Si4C3Ge [No. 215]; DFT-PBEsol (remark: metallic, and in good metals electrons carry most of the heat; the lattice part leaves out scattering by electrons, so may be too high); lowest optical phonon at the zone centre (negative if imaginary): 196.2 cm⁻¹; mean lattice thermal conductivity at 300 K: 67.31 W/(m K); mean lattice thermal conductivity at 300 K with a single isotope of each element: 78.60 W/(m K)
AlAuZr [No. 187]; DFT-PBEsol; lowest optical phonon at the zone centre (negative if imaginary): 93.93 cm⁻¹
Ga2Pd [No. 225]; DFT-PBEsol; lowest optical phonon at the zone centre (negative if imaginary): 159.9 cm⁻¹
Ga3Ba2Si [No. 191]; DFT-r2SCAN; lowest optical phonon at the zone centre (negative if imaginary): 63.92 cm⁻¹
In4NP2As [No. 115]; DFT-PBEsol; lowest optical phonon at the zone centre (negative if imaginary): 44.35 cm⁻¹
MnAgO2 [No. 12], -1% biaxial strain in the (100) plane; DFT-PBEsol (remark: not the ground state); lowest optical phonon at the zone centre (negative if imaginary): 79.09 cm⁻¹
Pt2S2SeTe [Pm], +2.25% shear strain between [010] and [100]; rVV10; lowest optical phonon at the zone centre (negative if imaginary): 91.97 cm⁻¹
Ga2NbZr3N2 [No. 156]; SevenNet-0 (machine-learned potential); lowest optical phonon at the zone centre (negative if imaginary): 54.45 cm⁻¹
CuBC4N4 [P-43m], -1.5% uniaxial strain along [001]; DFT-HSE06; lowest optical phonon at the zone centre (negative if imaginary): 88.27 cm⁻¹
Ag3Sc2 [No. 139], at 7.5 GPa; PET-OMat-S (machine-learned potential); lowest optical phonon at the zone centre (negative if imaginary): 99.12 cm⁻¹
Al4InSb5 [No. 44], +1.5% biaxial strain in the (001) plane; DFT-r2SCAN; lowest optical phonon at the zone centre (negative if imaginary): 46.90 cm⁻¹; mean electronic relative permittivity: 11.08; long-wavelength refractive index (mean over directions): 3.328
fluorite-type CoSi2 [No. 225], +2.25% shear strain between [110] and [001]; DFT-r2SCAN; lowest optical phonon at the zone centre (negative if imaginary): 333.4 cm⁻¹
Ag2O3 [Fdd2], -1.5% uniaxial strain along [001]; DFT-PBEsol; lowest optical phonon at the zone centre (negative if imaginary): 104.4 cm⁻¹
InGaY4Sb6 [Cm]; DFT-r2SCAN; lowest optical phonon at the zone centre (negative if imaginary): 26.62 cm⁻¹
Sr2Au3Pb [R-3m]; PET-OMat-S (machine-learned potential); lowest optical phonon at the zone centre (negative if imaginary): 24.76 cm⁻¹
Al5P4Sb [No. 160], on the lattice of Al5As4Sb; PET-MAD-S 1.6 (machine-learned potential); lowest optical phonon at the zone centre (negative if imaginary): 56.07 cm⁻¹